Computed values

crystal	space group	case	method	remark	result
amorphous In-Ga-Zn-O (In:Ga:Zn = 1:4:1)	-	O atom (bonded to 3 Ga; 2.89 Å from the defect) at an O vacancy holding one H (charge +1; as H on metal; the missing O was bonded to 2 Ga and 1 Zn; nearest metals Ga at 1.7 Å, Ga at 2.2 Å, Zn at 2.7 Å, Ga at 2.9 Å and Ga at 3.5 Å)	HSE06 on r2SCAN geometries	such values missed their lab check; a learned potential made the glass	C_Q(¹⁷O) 6.53 MHz
the reaction Ni(Cp)* + H* → Ni* + CpH* on Al-terminated Ni2Al3(10-11)	-	-	optB88-vdW//rev-vdW-DF2	this method puts whole depositions too far uphill	reaction energy with each species adsorbed separately 0.78 eV
vitreous TiO2	-	reaction Ti-O + CH3OH → Ti-OCH3 + H-O of one molecule with one Ti-O bond, at one 1.84 Å bond picked for a low transition state, with the attacked Ti bonded to 6 O, and the leaving O to 2 Ti at an angle of 101° to the bond, in the product	r2SCAN+rVV10	a learned potential made the glass; other bonds change too	d(Ti–O) between the attacked and leaving atoms 3.24 Å; d(Ti–O) between the attacked atom and the O from the molecule 1.83 Å; d(O_molecule–H_transferred) 1.41 Å; distance between the leaving O and the transferred H 1.02 Å
amorphous ternary oxide containing indium and zinc in a mole ratio of 1 to 5	-	In atom (neighbours O at 2.12, 2.12, 2.21, 2.22, 2.30 and 2.33 Å; nearest metal Zn at 2.97 Å; 4.78 Å from the defect) at an O vacancy with one H 2.1 Å away (charge 0; as H on metal; the missing O was bonded to 4 Zn; the metals nearest to the vacant site are Zn at 1.9 Å, Zn at 2.0 Å, Zn at 2.1 Å, Zn at 2.4 Å and Zn at 2.7 Å)	LAK on r2SCAN geometries	not checked against measurements; a learned potential made the glass; it may ionize in a larger cell; the isotropic part lacks core polarization; this form is never the stable one in HSE06	isotropic part of the ¹¹⁵In hyperfine tensor 107 MHz; principal ¹¹⁵In hyperfine coupling constant of least magnitude 106 MHz; middle eigenvalue of the In-115 hyperfine matrix (ordered by magnitude) 107 MHz; principal hyperfine parameter Aii of ¹¹⁵In (largest in magnitude) 107 MHz
rearranged form of bare β-Si3N4(0001)	-	one impact of a neutral 25 eV H atom, incident along the normal, on a line that passes 1.78 Å from N 0.8 Å below the top and 0.46 Å from Si 1.9 Å below the top, slab at 0 K, at the moment of the greatest force on the projectile	PBEsol on r2SCAN geometries	not checked against measurements; one trajectory, not a mean	PE vs. resting slab + distant projectile 16.39 eV
tetragonal titanium monoaluminide (TiAl)	P4/mmm	L10 structure, in hydrostatic tension	r2SCAN	run without spin, though a magnetic state lies lower at the highest stress	change in volume at 12% average linear strain 40.5 %; change in volume at 14% average linear strain 48.1 %; change in volume at 16% average linear strain 56.1 %; change in volume at 18% average linear strain 64.3 %; change in volume at 20% average linear strain 72.8 %
a shorted capacitor of polar (Pca21) Hf0.5Zr0.5O2 (001) between N-ended MoN(0001) electrodes	-	8 cation planes thick, ordered alloy, NiAs-type MoN strained to fit the film, abrupt single-domain model, polarization counted from cubic fluorite	r2SCAN+rVV10	the same calculation in HSE06 missed its lab check; the electrode is strained by up to 8.1%; an electrode reconstructed	hole Schottky barrier height with polarization pointing toward the interface 1.44 eV
W2C	P-31m	interstitial O, under 1 bar each of H2O and H2, if no compound forms	r2SCAN+rVV10 on rescaled r2SCAN geometries	not checked against measurements	log10 of the oxygen solubility (atoms per host atom) at 100 °C -25.7; log10 of the oxygen solubility (atoms per host atom) at 400 °C -15.4; log10 of the oxygen solubility (atoms per host atom) at 800 °C -10.4